First-principles data

1. Ti2GeO6 (space group C222): LDA formation energy -2.7 eV/atom
2. MgY3Ir2 (space group P4/mmm): PET-MAD-S 1.6 (machine-learned potential) (remark: without LO-TO splitting) highest zone-center phonon 225 cm-1
3. TiPtNiZn (space group I-4m2), v_Pt^{0}, 32-atom cell, chemical potentials of the pure elements: AM05 (remark: doubtful: it includes the strain energy of another functional's geometry) formation energy 3.1 eV
4. Ta2GaC MAX phase (space group P6_3/mmc), Ir_Ta, 1/16 substitution: PBEsol lattice constant a 3.104 Å, lattice constant c 13.35 Å, mean distance from the doped site to its 3 nearest neighbours 2.223 Å, change in volume per atom -0.569 %
5. Co3PtPd2 (space group P3m1), Zn_Pd (site 1 of 2), 12.5% Zn doping: r2SCAN density of states within about 0.4 eV of the Fermi level 0.859 states/eV per atom, spin polarisation near the Fermi level -64.56 %, net spin moment of the cell 25.52 μB, largest spin moment on one atom 2.124 μB
6. Ca2Nb2O7 (space group Fd-3m), Na substituting for Ca, 1 in 8: r2SCAN+D3(BJ) net spin moment of the cell 1 μB, largest spin moment on one atom 0.416 μB
7. ordered Zr0.4Ti0.6C (space group Immm), (010) surface plane, 8.9 Å slab: SOGGA (remark: doubtful: it includes the strain energy of another functional's geometry) surface energy 1.8 J/m2
8. CsTcF6 (space group R-3m): PET-MAD-S 1.6 (machine-learned potential) volume 18 Å³/atom
9. La2Y2Zr3O12 (space group R-3): HISS+SOC calculated widest gap near the Fermi level 6.625 eV, calculated gap between filled and empty levels 6.625 eV
10. BaMg2PtAu (space group Fmm2): HSEsol calculated band gap 0.0 eV
11. W5Ag (space group Cmmm): r2SCAN density of states within about 0.2 eV of the Fermi level 0.786 states/eV per atom
12. CaGe2P2 (space group R-3m), Ar_i^{0}, 35 atoms per supercell: r2SCAN+rVV10 density of states within about 0.4 eV of the Fermi level 0.117 states/eV per atom
13. BaCd, thin (110)-oriented layer, thickness: approx. 9 Å: optPBE-vdW density of states within about 0.2 eV of the Fermi level 0.993 states/eV per atom
14. Y10Ga3As3 (space group P-62m), Hf_Y (8-fold site), 10% Hf doping: optB88-vdW density of states within about 0.4 eV of the Fermi level 0.795 states/eV per atom
15. NP-LaPdSn, (001) surface plane, 4.0 Å slab: optB88-vdW (remark: doubtful: it includes the strain energy of another functional's geometry) surface energy 1.2 J/m2
16. NbAu4Ag (space group P4/mmm): MS-PBEl density of states within about 0.2 eV of the Fermi level 0.469 states/eV per atom
17. K2Pd2CoS4 (space group Fmmm): PBEsol (remark: without LO-TO splitting) highest zone-center phonon 372 cm-1
18. Ca2Ir4InGe3 (space group P-4m2), As_Ge (4-fold site), 16.7% As doping: LDA density of states within about 0.4 eV of the Fermi level 0.444 states/eV per atom
19. alpha-cristobalite GeO2, Fe_Ge, 1/8 substitution: DD-PBE0 calculated widest gap near the Fermi level 4.136 eV, calculated gap between filled and empty levels 4.136 eV, net spin moment of the cell 4 μB, largest spin moment on one atom 3.385 μB [lab value: undoped GeO2 (rutile, P42/mnm): band gap = 4.68 eV]
20. ordered Cd0.5Hg0.5S (space group P-4m2), (100) surface plane, 14.5 Å slab: PBEsol electron affinity 4.9 eV
21. Mg3V2O8 (space group R-3m): AM05 volume 11 Å³/atom
22. VCdI4 (space group C2/m), sheet, 2 layers: HSE06+D3 electron affinity 3.8 eV
23. ScZn3GaO6 (space group R3m), neutral O vacancy (site 1 of 6), 33-atom cell, from the pure elements: LDA (remark: doubtful: it includes the strain energy of another functional's geometry) formation energy 4.5 eV
24. TiCoNi2Si2 (space group P21/m): r2SCAN density of states within about 0.4 eV of the Fermi level 0.630 states/eV per atom